Calculated properties

Crystal; System; Method; Shortest cobalt-nickel distance [Å]; Shortest cobalt-aluminum distance [Å]; Cobalt solute charge by Bader partitioning [e]; GB expansion along the plane normal, referenced to the clean GB [Å]; Co dopant magnetic moment [Bohr magnetons]
Σ3 (111) symmetric tilt grain boundary about the [1-10] axis in CsCl-type NiAl, with Co substituting for Al; 1.76 solute atoms per nm²; r²SCAN; 2.32; 2.81; 0.13; 0.00; 1.94